{"compound": "TlPuO3(SeO3)", "space_group": "P1", "method": "r²SCAN+U", "formation energy [eV per atom]": -1.5}
{"compound": "Cu3La4MoO12", "space_group": "P2_1/m, No. 11", "method": "DFT (r2SCAN)", "gap slope with pressure [meV/GPa]": -1.4, "computed gap slope with log volume [eV]": 0.16, "computed least direct gap slope with log volume [eV]": 0.16, "log moment slope with log volume": 0.18, "hydrostatic bulk modulus [GPa]": 115}
{"compound": "Li2Mn2NiO8Ti", "space_group": "C2/m, No. 12", "method": "r²SCAN+U", "formation energy [eV per atom]": -2.2}
{"compound": "Ag3In4SnSr2", "space_group": "P-4m2, No. 115", "method": "DFT (r2SCAN)", "width of hyperbolic range [eV]": 0.00, "mean interband ε2 from 800 to 2500 nm": 32}